wurtzite gallium(III) nitride in P6$_{3}$mc, Mn replacing Ga (Mn$_{\mathrm{Ga}}$), charge -1, spin 5/2, about C3v symmetry, nucleus: Ga with 4 N at 1.91 to 1.97 Å, 3.18 Å from the atom with the most spin, mean of 3 alike / DD-PBE0 on HSE06 geometries (remark: the isotropic part lacks core polarization) / Fermi contact term for ⁶⁹Ga 8.09 MHz / Ga-69 dipolar hyperfine constant A$_{dip}$ (A∥ = A$_{iso}$ + 2A_dip) 0.60 MHz